Q: What does DD-r²SCAN give for a complex of interstitial F and Sn on the Ga site in InGaZnO4 in P2/m, #10 (ordered cations, spin moment of 1 μB in the +1 charge state and 0 μB in the 0 charge state) (remark: one vibration describes it poorly; such barriers missed their lab check, and real ones can be far lower)?
A: The classical barrier to electron trapping by the defect in charge state +1, from configuration-coordinate curves is 0.11 eV.

Task: estimate the HISS result for a complex of Ge on the Si site and C on the Si site in quartz (SiO2) in P3221, #154 (total magnetization (μB): 0 for q = 0, 1 for q = -1) (remark: one charge is never the lowest (negative U); one vibration describes it poorly; from an extrapolated curve; such barriers missed their lab check, and real ones can be far lower).
Answer: classical barrier to electron trapping by the defect in charge state 0, from configuration-coordinate curves 0.28 eV, Marcus-theory energy barrier to electron capture, initial charge 0 0.21 eV and hole capture barrier from Marcus theory (initial charge state -1) 2.06 eV

Q: What does DD-r²SCAN give for Hg on the Al site in α-Al2O3 in R-3c, #167 (total magnetization (μB): 2 for q = +1, 1 for q = 0) (remark: such barriers missed their lab check, and real ones can be far lower)?
A: The classical hole-capture energy barrier from the crossing of the configuration-coordinate curves, initial charge 0 is 0.57 eV and the hole capture barrier from Marcus theory (initial charge state 0) is 0.41 eV.

Q: What does HSE06 give for a complex of an O-site vacancy and Li on the Ga site in monoclinic Ga2O3 (O site with 3 Ga neighbours at a mean 1.91 Å and Ga site with 6 O neighbours at a mean 2.00 Å, magnetic moment 1 μ_B at q = -1 and 0 μ_B at q = -2, metastable configuration at q = -2) (remark: one charge is never the lowest (negative U); the host also self-traps holes; from an extrapolated curve; such barriers missed their lab check, and real ones can be far lower)?
A: The classical hole-capture energy barrier from the crossing of the configuration-coordinate curves, initial charge -2 is 0.72 eV.

Task: estimate the DD-r²SCAN result for P on N's site next to a vacancy of N in wurtzite GaN in P63mc (net spin 0 μB at charge +3 and 1 μB at charge +2) (remark: one charge is never the lowest (negative U); from an extrapolated curve; such barriers missed their lab check, and real ones can be far lower).
Answer: classical barrier to electron trapping by the defect in charge state +3, from configuration-coordinate curves 1.34 eV

Q: What does DD-r²SCAN give for a complex of interstitial Cl and a Sn substitutional in diamond cubic Si in Fd-3m, #227 (total magnetization (μB): 0 for q = +1, 1 for q = 0) (remark: the pair isn't bound at some charges; from an extrapolated curve; such barriers missed their lab check, and real ones can be far lower)?
A: The classical barrier to electron trapping by the defect in charge state +1, from configuration-coordinate curves is 0.05 eV.

Q: What does HSE06 give for a Hf-site vacancy in ordered Hf0.5Zr0.5O2 in Pc, #7 (total magnetization (μB): 1 for q = -3, 0 for q = -4) (remark: one charge is never the lowest (negative U); the carrier changes its orbital on the way; such barriers missed their lab check, and real ones can be far lower)?
A: The classical barrier to electron trapping by the defect in charge state -3, from configuration-coordinate curves is 0.79 eV and the Marcus-theory energy barrier to electron capture, initial charge -3 is 0.91 eV.

Q: What does r2SCAN give for Cu on the Ti site in anatase TiO2 (total magnetization (μB): 2 for q = -1, 1 for q = -2) (remark: the carrier changes its orbital on the way; the host also self-traps holes; from an extrapolated curve; such barriers missed their lab check, and real ones can be far lower)?
A: The classical hole-capture energy barrier from the crossing of the configuration-coordinate curves, initial charge -2 is 0.07 eV.